With r²SCAN, we obtain for fcc nickel a density of states within about 0.4 eV of the Fermi level of 1.196 states/eV per atom, a spin polarisation near the Fermi level of -76.30 % and a largest spin moment on one atom of 0.799 μB. Measurements on Ni (Fm-3m) find an ordered moment of 0.6 μB (fcc, for Ni, 0 K, neutron diffraction). Calculations on Zr substituting for Sc (11-fold site) in Sc4TeSe (space group P21/m) (1 in 16) with BEEF-vdW yield a density of states within about 0.4 eV of the Fermi level of 0.960 states/eV per atom. With HSE, we obtain for Hg substituting for Al (14-fold site) in ScTiCu4Al2 (space group P4/mmm) (1 in 8) a density of states within about 0.4 eV of the Fermi level of 0.250 states/eV per atom. With GGA-PBEsol, we obtain for a gallium dopant on an aluminum site (Ga_Al) (site 4 of 4) in Al9Hf2Sc (space group No. 123) (sublattice concentration 1/36) a density of states within about 0.4 eV of the Fermi level of 0.369 states/eV per atom.